compound, symmetry, method, result
Ca2NI, P63/mmc, r²SCAN, gap slope with pressure -11.7 meV/GPa; computed gap slope with log volume 0.64 eV; computed least direct gap slope with log volume 0.92 eV; hydrostatic bulk modulus 55.1 GPa
LiXe3F12As, P21, HSE06, computed band gap 4.96 eV